Calculated properties

Compound; Space group; System; Theory; Remark; Result
Pb₂TiCaO₆; P4mm, No. 99; -; HSE; -; calculated lowest direct band-gap energy E_dir 3.101 eV
AlRu7; P2/m; on the lattice of AlCu7; BEEF-vdW; -; electronic DOS in a window of about ±0.2 eV centered on the Fermi energy 0.978 states/eV per atom
C₂H₁₂F₆N₆Ti; C2/m, No. 12; (001) plane strained biaxially by +2.4%; r2SCAN+rVV10; doubtful; directionally averaged hole effective mass (harmonic mean) 2.249 m_0
Ti3Ru2Ir; I4/mmm; I4/mmm order with 56% unlike pairs; OFR2; -; electronic DOS in a window of about ±0.4 eV centered on the Fermi energy 0.929 states/eV per atom
Ga₈Pt₆Si; R-3, No. 148; -; PET-MAD-S 1.6 (machine-learned potential); -; "GH 43.01 GPa; Young's modulus E in the Hill approximation 117.2 GPa; single-crystal elastic constant C11 199.4 GPa; single-crystal elastic constant C12 109.9 GPa; single-crystal elastic constant C13 120.6 GPa; single-crystal elastic constant C33 183.0 GPa"
AgVF6; R-3; -; LDA; -; calculated lowest direct band-gap energy E_dir 0.959 eV
Al₅FeHf; P4/mmm, No. 123; (110) plane strained biaxially by -3.6%; rMS-RPBEl; -; "energy relative to the unstrained structure 32.15 meV per atom; mean in-plane stress (negative in compression) -9.002 GPa"
BiAg₃O₄; P-43m, No. 215; -; MACE-MPA-0 (machine-learned potential); -; bulk elastic modulus 62 GPa
ScInN₂; P3m1, No. 156; -; MS2; doubtful: it includes the strain energy of another functional's geometry; ΔE relative to the P-3m1 ordered structure (50% unlike pairs) 11.86 meV per atom
TiTa4Mo; F-43m; -; PET-OMat-S (machine-learned potential); -; "GH 57.19 GPa; Young's modulus E in the Hill approximation 154.4 GPa; single-crystal elastic constant C11 235.4 GPa; single-crystal elastic constant C12 139.0 GPa; single-crystal elastic constant C44 64.11 GPa; Poisson's ratio (Hill) 0.350"
Ga₃In₂P₄As; R3m, No. 160; -; HSE; -; calculated lowest direct band-gap energy E_dir 1.073 eV
C12H6S6; C2/c; -; r2SCAN+D3(BJ)-ATM+SOC; -; average electron effective mass 2.13 m_0
CdInLaTeSe₂; Pm, No. 6; -; GGA-PBEsol; -; formation enthalpy -0.93 eV atom⁻¹
VAlCl₄I₂; C2/m, No. 12; -; HSE; -; magnetic moment per atom 0.25 μB per atom
AlInS₂Se; Cmc2₁, No. 36; (010) plane strained biaxially by +1.5%; r²SCAN; -; calculated lowest direct band-gap energy E_dir 2.171 eV
MgSn3N4; Pm-3m; -; HISS+SOC; -; calculated bandgap 0.00 eV
HgMgS₂; Cm, No. 8; (001) plane strained biaxially by +1%; r²SCAN; -; "energy relative to the unstrained structure 0.943 meV per atom; mean in-plane stress (negative in compression) 0.640 GPa"
post-perovskite PtCaO₃; -; shear strain of +1.5% between the [100] and [010] directions; HSE; -; calculated lowest direct band-gap energy E_dir 3.153 eV
Sn₂Cu₃Ni₆Pd; P-3m1, No. 164; -; SevenNet-0 (machine-learned potential); -; "single-crystal elastic constant C11 212.6 GPa; single-crystal elastic constant C12 134.0 GPa; single-crystal elastic constant C13 118.6 GPa; single-crystal elastic constant C33 238.9 GPa; single-crystal elastic constant C44 22.53 GPa"
Ru4NiAl5; C2/m; +1.5% uniaxial strain along [010]; r2SCAN+rVV10; -; cell volume per atom 13.0 Å3/atom
TiSc₂C₂; C2/m, No. 12; same cell size and shape as Sc₂MnC₂; r²SCAN; -; "optical reflectance for 589 nm light 38.38 %; 589 nm refractive index 2.747; extinction coefficient κ (λ = 589 nm) 1.947; 193 nm refractive index 1.814; extinction coefficient κ (λ = 193 nm) 1.783"
InPt₄Ce; F-43m, No. 216; (001) plane strained biaxially by +1%; PET-OMat-S (machine-learned potential); -; cell volume per atom 19.0 Å3/atom
Zn₄MgSSe₄; R3m, No. 160; -; GGA-PBEsol; -; directionally averaged hole effective mass (harmonic mean) 0.310 m_0
Al₂W₂Ti; P4/mbm, No. 127; -; PBEsol+DMFT; -; "maximum dynamically screened moment of a d shell in the paramagnetic state 0.064 μB; max. instantaneous d moment 1.575 μB; QP mass enhancement 1.062"